DFT results

When trigonal ordered W0.5Mo0.5S0.5Te1.5 (P3m1) is calculated with rev-vdW-DF2, the a is 3.436 angstrom and the c is 13.67 angstrom.